DFT results

## W₃S₅Te in Cm
r²SCAN+D3(BJ) results
lowest Γ-point phonon frequency excluding acoustic modes (imaginary reported as negative): 116.3 cm⁻¹

## Cr₃V₂ in I4/mmm, +0.5% biaxial strain in the (110) plane
MACE-MPA-0 (machine-learned potential) results
lowest Γ-point phonon frequency excluding acoustic modes (imaginary reported as negative): 134.6 cm⁻¹

## Al₅CuTi in P4/mmm
DFT-PBEsol results
lowest Γ-point phonon frequency excluding acoustic modes (imaginary reported as negative): 159.4 cm⁻¹
phonon-limited in-plane resistivity ρ_ab at 300 K: 21.47 uOhm cm
phonon-limited resistivity along the c axis at 300 K: 27.77 uOhm cm
EPC constant λ: 0.510
electron mean free path at 300 K: 4.910 nm

## tantalum tetratelluride in P4/mcc, +0.8% uniaxial strain along [001]
DFT-PBEsol results
lowest Γ-point phonon frequency excluding acoustic modes (imaginary reported as negative): 38.77 cm⁻¹